| compound | space group | functional | result |
|---|---|---|---|
| SrZn<sub>2</sub>P<sub>2</sub> | No. 164 | r2SCAN+rVV10 | effective electron mass m<sub>n</sub>* in the direction of lowest mass 0.25 m0; electron effective mass in the heaviest direction 1.51 m0; electron DOS mass 1.25 m0; energy separation to the next conduction band at the CBM 2.23 eV; minimum CB to CB+1 separation ΔE<sub>min</sub> around the CBM 1.68 eV; magnitude of the exchange splitting of the conduction band edge 0.00 eV |
| CsSn<sub>2</sub>IBr<sub>4</sub> | No. 140 | r2SCAN+rVV10 | separation ΔE between the top valence band and the next lower band at the hole band edge 0.20 eV; minimum CB to CB+1 separation ΔE<sub>min</sub> around the CBM 0.96 eV; minimum VB1–VB2 splitting over states near the VBM 0.00 eV |
| ZrTiSn | No. 139 | GGA-PBE | net magnetic moment μ 0.00 μB per atom |
| KPdBi | No. 63 | r2SCAN+rVV10 | mass density 7.16 g/cm3; formation energy ΔE<sub>cp</sub> relative to the most competing phases -20 meV/atom; atomization energy per atom 3.06 eV atom⁻¹; electronic density of states at the Fermi level N(E<sub>F</sub>) 0.04 per eV per atom |
| HfAl<sub>2</sub>B<sub>6</sub> | No. 191 | GGA-PBEsol | formation energy per atom -0.35 eV atom⁻¹ |
| AgMgInCl<sub>6</sub> | No. 149 | r²SCAN | electron DOS mass 0.58 m0; effective electron mass m<sub>n</sub>* in the direction of lowest mass 0.61 m0; electron effective mass in the heaviest direction 0.62 m0; energy separation to the next conduction band at the CBM 2.14 eV; density-of-states mass m<sub>d</sub>* for holes calculated with r2SCAN 10.76 m0; minimum eigenvalue of the hole effective-mass tensor 2.37 m0 |
| TlLaCdSe3 | R3m | r²SCAN | mean atomic volume 31.3 Å³/atom |
| RbClF<sub>2</sub> | No. 166 | r2SCAN+rVV10 | mean refractive index change per unit pressure 17.15 10⁻³ per GPa; maximum stress-optic coefficient 8.47 per TPa; maximum M<sub>2</sub> (longitudinal acoustic mode) 9.10 10⁻¹⁵ s³/kg; largest Brillouin scattering figure of merit n⁷p²/ρv 277.6 10⁻⁹ m² s/kg |
| tetragonal Na3PS4 | P-421c | DD-r2SCANH | DD-r²SCANH direct–fundamental gap difference E<sub>g</sub>,dir − E<sub>g</sub> 0.00 eV |
| K<sub>2</sub>Zn<sub>2</sub>O(SO<sub>4</sub>)<sub>2</sub> | No. 79 | r2SCAN+rVV10 | mean atomic volume 15.4 Å³/atom |
| Ni<sub>2</sub>PtSi | No. 140 | anisotropic Eliashberg theory in PBEsol | critical temperature within the anisotropic Migdal–Eliashberg formalism 0.0 K |
| Hg<sub>2</sub>Mo<sub>4</sub>Te<sub>3</sub>Se<sub>5</sub> | No. 6 | HSE06 with spin-orbit coupling | E<sub>g</sub>,dir − E<sub>g</sub> (HSE06+SOC) 0.19 eV; E<sub>g</sub>(HSE06) − E<sub>g</sub>(HSE06+SOC) 0.02 eV |